{"formula": "trigonal Li2ZrF6", "xc": "PET-MAD-S 1.6+D3(BJ) (machine-learned potential)", "formation energy per atom [eV per atom]": -3.73}
{"formula": "CoRuCu2Al8", "sg": "I4/mmm, #139", "xc": "DFT-PBEsol", "formation energy per atom [eV per atom]": -0.24}
{"formula": "SnHf3O8", "sg": "P2, #3", "xc": "DFT-PBEsol", "formation energy per atom [eV per atom]": -3.17}
{"formula": "ZnCdRh4O8", "sg": "F-43m, #216", "xc": "SevenNet-l3i5 (machine-learned potential)", "formation energy per atom [eV per atom]": -0.85}
{"formula": "TaTi3Ge2Si6", "sg": "C2, #5", "xc": "PET-OMat-S (machine-learned potential)", "formation energy per atom [eV per atom]": -0.48}
{"formula": "ZrHfCl6", "sg": "P-31m, #162", "xc": "PET-MAD-S 1.6 (machine-learned potential)", "remark": "doubtful: it includes the strain energy of another functional's geometry", "formation energy per atom [eV per atom]": -2.03}
{"formula": "BiSbSe2Te", "sg": "R3m, #160", "xc": "PBEsol+D3(BJ)", "remark": "doubtful: it includes the strain energy of another functional's geometry", "formation energy per atom [eV per atom]": -0.27}
{"formula": "RbK2AuO", "sg": "P4/mmm, #123", "xc": "PW91", "formation energy per atom [eV per atom]": -0.76}
{"formula": "NbS", "sg": "P-6m2, #187", "xc": "MS2", "remark": "doubtful: it includes the strain energy of another functional's geometry", "formation energy per atom [eV per atom]": -0.99}
{"formula": "HfZrTiSe6", "sg": "P312, #149", "xc": "MACE-MPA-0 (machine-learned potential)", "remark": "doubtful: it includes the strain energy of another functional's geometry", "formation energy per atom [eV per atom]": -1.23}
{"formula": "In2Ga2SeS3", "case": "ultrathin sheet", "xc": "PBE+D4", "remark": "doubtful: it includes the strain energy of another functional's geometry", "formation energy per atom [eV per atom]": -0.52}
{"formula": "NiZnSn8", "sg": "C222", "xc": "DFT-PBEsol", "remark": "doubtful: it includes the strain energy of another functional's geometry", "formation energy per atom [eV per atom]": -0.02}
{"formula": "Cd2MgZnCl8", "case": "sheet", "xc": "DFT (LDA)", "remark": "doubtful: it includes the strain energy of another functional's geometry", "formation energy per atom [eV per atom]": -1.41}
{"formula": "Cd3ZnHgSeTe4", "sg": "C222, #21", "xc": "DFT-PBE", "remark": "doubtful: it relaxed to a cell whose proportions differ from the given one's by over 8%", "formation energy per atom [eV per atom]": -0.42}
{"formula": "SiC", "sg": "Iba2, #45", "xc": "DFT (LDA)", "formation energy per atom [eV per atom]": 0.43, "measured": "SiC (3C, F-43m): formation enthalpy = -62.7 kJ/mol (298 K)"}
{"formula": "2H-CuAlO2", "sg": "P63/mmc", "xc": "MACE-MPA-0 (machine-learned potential)", "formation energy per atom [eV per atom]": -2.21}
{"formula": "MgZn2HgSe4", "sg": "Pmm2", "xc": "MACE-MPA-0 (machine-learned potential)", "formation energy per atom [eV per atom]": -0.71}
{"formula": "NbWS4", "sg": "Cm, #8", "xc": "vdW-DF-cx", "remark": "doubtful: it includes the strain energy of another functional's geometry", "formation energy per atom [eV per atom]": -1.20}
{"formula": "3R-NbS2", "xc": "DFT (LDA)", "remark": "doubtful: it includes the strain energy of another functional's geometry", "formation energy per atom [eV per atom]": -1.23, "measured": "NbS2 (phase not stated): formation enthalpy = -356 kJ/mol (298.15 K)"}
{"formula": "WMoSi4", "sg": "Cmmm, #65", "xc": "DFT-PBEsol", "formation energy per atom [eV per atom]": -0.52}
{"formula": "rock-salt CaTe", "xc": "DFT-PBEsol", "formation energy per atom [eV per atom]": -1.65, "measured": "formation enthalpy = -272.1 kJ/mol"}
{"formula": "Na2BiSbSe4", "sg": "Imma", "xc": "DFT-PBE", "formation energy per atom [eV per atom]": -0.68}
{"formula": "Ca4Se3O", "sg": "Pm-3m, #221", "xc": "DFT-PBEsol", "formation energy per atom [eV per atom]": -2.04}
{"formula": "Cd2TeSe", "sg": "Cm", "xc": "DFT-r2SCAN", "formation energy per atom [eV per atom]": -0.64}
{"formula": "Zn8Se2Te3S3", "sg": "Pm, #6", "xc": "optB86b-vdW", "remark": "doubtful: it includes the strain energy of another functional's geometry", "formation energy per atom [eV per atom]": -0.62}
{"formula": "GeBiInTe4", "sg": "R3m, #160", "xc": "rev-vdW-DF2", "formation energy per atom [eV per atom]": -0.18}
{"formula": "WN", "sg": "P63mc, #186", "xc": "DFT (LDA)", "formation energy per atom [eV per atom]": -0.45, "measured": "WN (δ, WC-type, P-6m2): formation enthalpy = -24.5 kJ/mol (298 K)"}
{"formula": "NbMoCo4", "sg": "F-43m, #216", "xc": "MACE-MPA-0 (machine-learned potential)", "formation energy per atom [eV per atom]": -0.06}
{"formula": "Sc6In2CN", "sg": "Fm-3m", "xc": "DFT-r2SCAN", "formation energy per atom [eV per atom]": -1.09}
{"formula": "NbC", "sg": "P63/mmc, #194", "xc": "DFT-r2SCAN", "formation energy per atom [eV per atom]": -0.59, "measured": "NbC (Fm-3m): formation enthalpy = -138.9 kJ/mol (298 K)"}
{"formula": "Ta2O5", "sg": "Pmmn, #59", "xc": "DFT-PBEsol", "formation energy per atom [eV per atom]": -2.88, "measured": "Ta2O5 (phase not stated): formation enthalpy = -489 kcal/mol, or -3.029 eV/atom (298 K)"}
{"formula": "In3GaSe4", "case": "ultrathin sheet", "xc": "PBE+D3(BJ)", "remark": "doubtful: it includes the strain energy of another functional's geometry", "formation energy per atom [eV per atom]": -0.43}